First-principles data

1. Sb-for-Si substitution at an undercoordinated Si site (three Si–N back bonds, one dangling bond) near the interface in SiO2-capped Si3N4, 2.0 Å from interface 1 on the amorphous Si3N4 side: r2SCAN meta-GGA (remark: one site in one model; one charge is only metastable; the glass itself may hold the carrier; the same calculation in HSE06 missed its lab check) E(0/-1) − E_V, with E_V of amorphous Si3N4 3.63 eV
2. the reaction Mo(acac)2* + H* → Mo(acac)* + Hacac* on Mo(321), Hacac: acetylacetone (enol), acac: acetylacetonate: optB88-vdW//rev-vdW-DF2 (remark: the same calculation in rev-vdW-DF2 missed its lab check; a much lower path may exist; DFT didn't follow the whole path) transition-state energy relative to the separately adsorbed reactants 2.57 eV
3. gaseous IrH(CO)4, N2 bath gas at 100 Pa, reactant at 10 Pa: unimolecular rate theory on ωB97M(2)//PBE0-D3(BJ) (remark: the same calculation in ωB97M-V missed its lab check on main-group rates) log10 of an upper bound on the total one-step unimolecular decomposition rate in s⁻¹ at 100 °C 1.6, log10 of an upper bound on the total one-step unimolecular decomposition rate in s⁻¹ at 200 °C 3.8, log10 of an upper bound on the total one-step unimolecular decomposition rate in s⁻¹ at 300 °C 5.0, log10 of an upper bound on the total one-step unimolecular decomposition rate in s⁻¹ at 400 °C 5.8
4. Cl-covered Si(001)-2×1, reaction SiH4(g) + Cl* → SiH3* + HCl(g) (exchange with a surface group; the two bonds swap partners) at a surface Si atom, in-plane supercell area 2.36 nm²: rev-vdW-DF2//r2SCAN+rVV10 (remark: not checked against measurements; includes a rearrangement after desorption; other bonds change too) energetic span δE, max(E_j − E_i) with state j after state i, desorption included 1.78 eV
5. the intermediate in the aqueous cleavage of the Si-Cl bond of Si(OSiH3)2(OH)-Cl (a cluster model of SiO2 with leftover Cl) by HF, 3 further explicit waters, etchant at 1 mol/L, associative path; at this point: adduct: B3LYP-D4/C-PCM Si–Cl distance to the leaving group 2.368 Å, d(Si–F) of the new bond 1.723 Å, entering group–reaction centre–leaving group bond angle 176 °
6. amorphous In-Ga-Zn oxide (In:Ga:Zn = 4:2:3), O atom (bonded to 3 In and 1 Ga; 3.06 Å from the defect) at an O vacancy (charge 0; the missing O was bonded to 2 In and 1 Ga; nearest metals Ga at 1.6 Å, In at 1.8 Å, In at 1.9 Å, In at 3.1 Å and Ga at 3.3 Å): r2SCAN meta-GGA (remark: not checked against measurements; a learned potential made the glass; with the core hole its sign may differ) ΔE_B(O 1s, initial state) with respect to the pristine-film O average 0.38 eV, initial-state oxygen 1s core-electron binding energy minus that of the same atom without the defect -0.04 eV
7. Ar–Cs pair (neutral atoms, isolated), collision: head-on, energy: CM frame, electronic state: lowest found: scalar-relativistic CCSD(T) (remark: not checked against measurements) minimum approach distance at an energy of 1000 eV 0.602 Å, minimum approach distance at an energy of 3000 eV 0.4082 Å
8. conversion of adsorbed NH2 and adsorbed oxygen into adsorbed NH and adsorbed OH on Al/Rh-terminated RhAl(110): optB88-vdW//rev-vdW-DF2 (remark: the same calculation in rev-vdW-DF2 missed its lab check) transition-state energy relative to the separately adsorbed reactants 1.22 eV
9. the gas-phase reaction PH2(CF3) → PH + CHF3: PBE0-D3(BJ) (remark: not checked against measurements) molar enthalpy of reaction, Δ_rH_m, at 298 K 178.7 kJ/mol, reaction entropy at 298 K and 1 bar 144 J/(mol K)
10. transition state for the insertion reaction SiH2I2 + SiCl2 → SiHCl2SiHI2 in the gas phase, singlet pathway: ωB97X-D3(BJ) imaginary frequency magnitude 276 cm-1, net charge of the first reactant fragment from Hirshfeld population analysis -0.01 e
11. gaseous Al(CH3CH(CH2)CH3)2(CH3): PBE0-D3(BJ) permanent dipole moment 0.16 D, ε_HOMO -6.89 eV, theoretical HOMO/LUMO gap, ΔE(H-L) 6.51 eV, E_ZPE 727.8 kJ/mol, standard molar entropy at 298 K 517 J/(mol K)
12. amorphous Ga2O3 (a-Ga2O3), Ga atom (neighbours O at 1.82, 1.91 and 1.92 Å; nearest metal Ga at 2.84 Å; 2.06 Å from the defect) with the most spin in its sphere at interstitial H (charge 0; as a hydroxyl; nearest metals Ga at 2.1 Å, Ga at 2.4 Å, Ga at 2.6 Å, Ga at 2.9 Å and Ga at 3.4 Å): r2SCAN meta-GGA (remark: not checked against measurements; a learned potential made the glass; this method's Ga and In couplings were 30 to 70% too small in two measured radicals; the isotropic part lacks core polarization; this form is never the stable one in HSE06) ⁶⁹Ga isotropic hyperfine coupling constant 2812 MHz, smallest-magnitude principal value of the ⁶⁹Ga hyperfine tensor 2726 MHz, intermediate-magnitude principal value of the ⁶⁹Ga hyperfine tensor 2734 MHz, ⁶⁹Ga HFC tensor principal value of greatest magnitude 2975 MHz
13. antipolar orthorhombic (Pbca) HfO2 with Y on 3.12% of the cation sites, Sc on 3.12% of the cation sites and compensating vacancies on 1.56% of the O sites, stress-free, one quasi-random Hf30YScO63 cell: GGA-PBEsol (remark: not checked against measurements) minimum pseudocubic lattice parameter 5.002 Å, b_pc (a_pc ≤ b_pc ≤ c_pc) 5.066 Å, largest pseudocubic lattice parameter 5.222 Å
14. interstitial H near the interface of Al2O3 on GaN(0001), 2.5 Å into the GaN from interface 1, the Ga face, (0001), of GaN against Al2O3, bonded to 1 N at charge +1, bonded to 2 Ga at charge -1: HSE06 hybrid DFT (remark: one site in one model) net magnetic moment (spin only) in charge state 0 1 μ_B, IAO-based partial atomic charge on H at total charge 0 0.05 e, maximum Hirshfeld spin moment on a single atom (H), charge state 0 0.36 μ_B
15. Cr_W + H adatom pair in a suspended 2H-WS2 monolayer: dielectric-dependent range-separated hybrid r2SCAN equilibrium charge state at midgap 0.00 e, most positive stable charge state 1 e, minimum stable defect charge q_min -1 e
16. reaction MoSF(g) → MoS(g) + F(g): r2SCAN-D4//ωB97X-D3(BJ) (remark: not checked against measurements) BDE at 0 K 5.67 eV
17. wurtzite Al0.75Sc0.25N co-doped with Be on 4.17% of cation sites and O on 4.17% of anion sites, stress-free, Al34Sc12Be2N46O2 SQS supercell, one configuration: r2SCAN+rVV10 (remark: not checked against measurements) a-axis length 3.221 Å, cell parameter c 4.968 Å
18. clean Si(001)-(2×1), reaction Te (adatom) + Si (top layer) → Te (top layer) + Si (adatom) (an adatom's exchange into the top layer), in-plane supercell area 2.36 nm²: HSE06-D3(BJ)//r2SCAN+rVV10 (remark: not checked against measurements) reaction energy 0.81 eV
19. surface formed by adsorbing HCl on bare GaN(10-10) at an areal density of 9.1 nm⁻², removal of one surface atom as GaCl3(g), 0.99 nm² slab cell: HSE06//r2SCAN+rVV10 (remark: not checked against measurements; a rebuilt layer, which a real surface needn't reach; an upper bound) minimum removal energy over the sites sampled, any ligands coming from the surface 0.01 eV
20. amorphous In-Ga-Zn oxide (In:Ga:Zn = 3:1:2), In atom (bonded to 5 O at 2.06 to 2.26 Å), defect-free, quenched sample 6: HSE06 on r2SCAN geometries (remark: such values missed their lab check, which had only other elements; a learned potential made the glass) ¹¹⁵In C_Q -350 MHz
21. N on O's site with added F near the interface of amorphous Al2O3 on amorphous InGaZnO4, 2.5 Å into the amorphous InGaZnO4 from interface 1: HSE06 hybrid DFT (remark: one site in one model; a metastable level; includes a wider rearrangement of the stack; an unsure charge correction; this method missed its lab check) E(-1/-2) − E_V, with E_V of amorphous InGaZnO4 1.51 eV
22. the gas-phase ion-pair formation e⁻ + HfCl3(OtBu) → HfCl2(OtBu)⁺ + Cl⁻ + e⁻: r2SCAN-D4//ωB97X-D3(BJ) (remark: not checked against measurements) thermochemical threshold at 0 K 8.66 eV
23. organosilicate glass (SiCOH) with one methyl group to each Si (modelled as Si22C22O33H66), reaction Si-O + HF → Si-F + H-O of one molecule with one Si-O bond, at one 1.63 Å bond picked as typical, with the attacked Si bonded to 3 O and 1 C, and the leaving O to 2 Si at an angle of 148° to the bond: r2SCAN+rVV10 (remark: the glass is a bond-switching model; a higher saddle may lie on the way) zero-point energy correction to the transition-state energy relative to the free gas and the empty glass 0.03 eV
24. the reaction Ru(EtCp)(dmpd)* → Ru(CH3C(CH)CHC(CH2)CH3)(EtCp)* + H* on Ru(0001) precovered with 10.1 H per nm², 1.59 nm² cell, dmpd: 2,4-dimethylpentadienyl: r2SCAN+rVV10//rev-vdW-DF2 (remark: the same calculation in rev-vdW-DF2 missed its lab check on clean surfaces' barriers; the search may have missed a lower arrangement of the layer; any barrier to entering the layer is left out) E_a,app (from the gas-phase reactant) -1.09 eV
25. a-In–Ga–Zn–O with cation ratio In:Ga:Zn = 2:1:2, In atom (bonded to 6 O; 3.39 Å from the defect) at an O vacancy (charge 0; the missing O was bonded to 1 In, 1 Ga and 1 Zn; nearest metals Zn at 1.7 Å, In at 1.8 Å, Ga at 2.4 Å, Zn at 2.9 Å and In at 3.2 Å): LAK on r2SCAN geometries (remark: such values missed their lab check, which had only other elements; a learned potential made the glass) ¹¹⁵In C_Q -190 MHz
26. PH3 adspecies on the Si termination of Mo3Si(110): r2SCAN+rVV10//rev-vdW-DF2 (remark: the same calculation in rev-vdW-DF2 missed its lab check on binding energies) free energy of adsorption with harmonic vibrational contributions at 200 °C and 10 Pa -0.19 eV, free energy of adsorption with harmonic vibrational contributions at 300 °C and 10 Pa 0.05 eV, free energy of adsorption with harmonic vibrational contributions at 400 °C and 10 Pa 0.28 eV
27. substitutional Ru on the Al site at the Σ3 (112)[1-10] symmetric tilt grain boundary of CsCl-type IrAl, Γ = 1/0.88 atoms/nm²: r2SCAN meta-GGA (remark: not checked against measurements) min E_seg vs. substitutional solute in bulk IrAl (E_seg < 0: segregation favored) -1.27 eV
28. near-interface Si vacancy in a pseudomorphic Si0.75Ge0.25/Si(001) heterostructure, Si side of interface 1, 0.7 Å in, site bound to 4 Si: HISS (remark: one site in one model; shallow levels aren't counted; a nearby site is lower; a lower state of another sort isn't counted) stable charge state q at E_F = E_V (Si0.75Ge0.25) 1 e, q(E_F = E_CBM), Si0.75Ge0.25 -2 e
29. ZrO2 in the tetragonal P42/nmc phase with 3.12% lutetium and 3.12% tantalum substitution on the cation sublattice, stress-free, Zr30LuTaO64 SQS supercell, one configuration: GGA-PBEsol (remark: the same calculation in r2SCAN+rVV10 missed its lab check) E − E_Pca2_1 26.3 meV per formula unit
30. a-In–Ga–Zn–O with cation ratio In:Ga:Zn = 5:1:3, In atom (neighbours O at 2.07, 2.08, 2.12 and 2.15 Å; nearest metal Zn at 3.04 Å; 2.39 Å from the defect) at an O vacancy (charge +2; the missing O was bonded to 2 In and 1 Zn; nearest metals Zn at 2.0 Å, In at 2.4 Å, In at 2.5 Å, In at 3.4 Å and In at 3.5 Å): r2SCAN meta-GGA (remark: not checked against measurements; a learned potential made the glass; without the cell's charged background, about 0.2 eV higher per unit of positive charge; with the core hole its sign may differ) ΔE_B(In 1s, initial state) with respect to the pristine-film In average 0.85 eV, initial-state indium 1s core-electron binding energy minus that of the same atom without the defect 0.66 eV
31. am-HfO2 with 6.7 F per nm² of surface, etch step *HfF4 + *O + HF(g) + HF(g) → *HfF4-F + *O-H + HF(g) (HF splitting its H-F bond over HfF4 and O, with a second HF as the proton's relay), initial bond lengths at one Hf site: Hf–O 1.96, 2.03, 2.03 Å, Hf–F 2.16, 2.18, 2.25, 2.43 Å, cell area 1.19 nm²: r2SCAN+rVV10 (remark: one patch of a glass that a learned potential made; one site of one small amorphous model; the saddle covers only a later part of the step; the saddle may be that of another motion; the surface is metastable, as it has a lower form) vibrational zero-point correction to ΔE‡, relative to the first structure on the path -0.01 eV, zero-point energy correction to the transition-state energy, relative to the separated reactants 0.16 eV
32. a-In–Ga–Zn–O with cation ratio In:Ga:Zn = 10:1:1, O atom (bonded to 4 In; 3.47 Å from the defect) at interstitial H (charge -1; as H on metal; nearest metals In at 1.9 Å, In at 2.0 Å, Ga at 2.8 Å, Ga at 3.0 Å and In at 3.1 Å): HSE06 on r2SCAN geometries (remark: such values missed their lab check; a learned potential made the glass; usually not the lowest form at this charge) C_Q(¹⁷O) 2.38 MHz